Calculated properties

K4Na4O(O2)3 (P-6m2) by r2SCAN => density 2.55 g/cc, energy above the convex hull of competing phases 37 meV atom⁻¹, E_coh per atom 3.02 eV per atom